Simulation summary

Zn2SeO (space group No. 115); LDA; conduction-band effective mass: 0.10 m_0
C15H10O2 (space group P-1); HSE06+D3 (remark: doubtful); conduction-band effective mass: 3.57 m_0
kyanite (Al2SiO5) (space group No. 2); r²SCAN; conduction-band effective mass: 0.42 m_0
K2AgAuO2 (space group No. 12); r²SCAN; conduction-band effective mass: 1.03 m_0
Sb4SSeTe4, 2D sheet, -1% uniaxial strain along a shortest lattice vector; r²SCAN; conduction-band effective mass: 0.14 m_0
Al4BP5 (space group No. 119); SCAN+rVV10; conduction-band effective mass: 0.38 m_0
KLuFeCl6 (space group No. 149); r²SCAN (remark: doubtful); conduction-band effective mass: 7.01 m_0
chalcopyrite CdSiAs2 (space group I-42d), -2.25% biaxial strain in the (100) plane, other dimensions held; GGA-PBEsol; conduction-band effective mass: 0.07 m_0
Ti4IrRh3As4 (space group No. 215); rSCAN; conduction-band effective mass: 0.62 m_0
BaAu2SiSe4 (space group I222); GGA-PBEsol; conduction-band effective mass: 0.25 m_0
NaAs3O4I2 (space group No. 38), at 2 GPa; HSE; conduction-band effective mass: 0.32 m_0
BiGaO2S (space group P4mm); r²SCAN; conduction-band effective mass: 0.31 m_0
Kr (space group P63/mmc), at 8 GPa; r²SCAN+D3(BJ); conduction-band effective mass: 0.35 m_0 [measured: Kr (solid, Fm-3m) at ambient pressure: electron mass 0.5 m_e (from Wannier series of methyl iodide impurity, impurity absorption spectra)]
Mg2C3 (space group No. 58); GGA-PBEsol; conduction-band effective mass: 0.45 m_0
K2Sb2TeSe3 (space group No. 1); HLE17; conduction-band effective mass: 0.48 m_0
C2N2O6S2 (space group C2/c), at 4.5 GPa; rVV10 (remark: doubtful: the cell isn't fully relaxed); conduction-band effective mass: 2.43 m_0
C24H28N2O4 (space group No. 15), at 3 GPa; HSE06+D3(BJ); conduction-band effective mass: 1.25 m_0
CuFeBr2I2 (space group No. 1), +2% biaxial strain in the (001) plane; r²SCAN+rVV10; conduction-band effective mass: 4.53 m_0
BaCa3Se4 (space group No. 65); r²SCAN (remark: doubtful); conduction-band effective mass: 0.42 m_0
alpha-B (space group No. 166); LDA; conduction-band effective mass: 1.68 m_0 [measured: B (β-rhombohedral, R-3m): electron mass 4.5 m_e]
Pb4GeSe3Te2 (space group R-3m); r²SCAN+rVV10; conduction-band effective mass: 0.16 m_0
Cs3NbO4 (space group No. 44); HSE; conduction-band effective mass: 0.54 m_0
ZrS3 (space group No. 11), -0.75% uniaxial strain along [001]; rev-vdW-DF2; conduction-band effective mass: 0.80 m_0
InAlPAs (space group P3m1); GGA-PBEsol; conduction-band effective mass: 0.09 m_0
CH7P7O4 (space group Pc), at 4.5 GPa; HSEsol (remark: doubtful); conduction-band effective mass: 1.56 m_0
PbGe3O8 (space group No. 12); GGA-PBEsol; conduction-band effective mass: 0.16 m_0
MgCd3Te4 (space group P-4m2); r²SCAN; conduction-band effective mass: 0.12 m_0
RbKNaSb (space group No. 187); TASK; conduction-band effective mass: 0.27 m_0
Ga4C3 (space group No. 166); GGA-PBEsol (remark: doubtful: the gap is so narrow that the bands may be inverted); conduction-band effective mass: 0.21 m_0
Cs2N3Br (space group P4/mbm); TASK; conduction-band effective mass: 1.10 m_0
Rb2TeCl4I2 (space group I4/m); GGA-PBEsol; conduction-band effective mass: 0.55 m_0
BaSr3O4 (space group No. 65); r²SCAN (remark: doubtful); conduction-band effective mass: 0.53 m_0